{"compound": "trigonal PtSrSbO6", "space_group": "P312, trigonal", "method": "r2SCAN", "ε″ (interband, 0.5 eV)": 7.1, "ε″ (interband, 0.75 eV)": 1.8, "ε″ (interband, 1 eV)": 0.08, "ε″ (interband, 1.25 eV)": 2.5, "ε″ (interband, 1.5 eV)": 1.8, "ε″ (interband, 2 eV)": 0.90}
{"compound": "cubic Rh4InS8", "space_group": "F-43m, cubic", "method": "r2SCAN", "ε″ (interband, 0.5 eV)": 11, "ε″ (interband, 0.75 eV)": 1.7, "ε″ (interband, 1 eV)": 2.0, "ε″ (interband, 1.25 eV)": 3.8, "ε″ (interband, 1.5 eV)": 5.4, "ε″ (interband, 2 eV)": 7.5}